Simulation summary

According to r²SCAN, triclinic NaTaSi2O7·3H2O (#1) (without spin polarization) has a mass density of 3.67 g/cm3 and an E_coh of 5.11 eV per atom. At the Boltzmann equation in PET-MAD, on a structure that the potential relaxed and DFT didn't level, monoclinic CaPtRh2O6 (#12) (temperature: 300) shows a Tr(κL)/3 at room temperature (BTE, ML interatomic potential) of 21.33 W m⁻¹ K⁻¹, a BTE-calculated κ_latt in the direction of easiest heat flow at room temperature (ML interatomic potential) of 33.70 W m⁻¹ K⁻¹, a lowest directional lattice thermal conductivity at room temperature from the Boltzmann transport equation with a machine-learning interatomic potential of 4.37 W m⁻¹ K⁻¹, a MLIP-based Boltzmann-transport lattice thermal conductivity anisotropy (highest/lowest direction) at room temperature of 7.71, a mean lattice contribution to the thermal conductivity at room temperature with all elements monoisotopic (Boltzmann equation, machine-learnt potential) of 21.55 W m⁻¹ K⁻¹ and a mean relative phonon linewidth at room temperature (BTE, machine-learning potential) of 0.6 %. According to r²SCAN, cubic Sr3Ca (#221) has a formation energy from the elements of 0.01 eV per atom. At the r²SCAN level, Pb2YSbO6 (Fm-3m) shows a mh* along the heaviest direction of 1.86 mₑ, an energy separation between the highest and second-highest valence bands at the VBM k-point of 0.04 eV, a minimum interband spacing to the next-higher band over near-edge electron states of 1.76 eV and a minimum VB1–VB2 splitting over states near the VBM of 0.00 eV.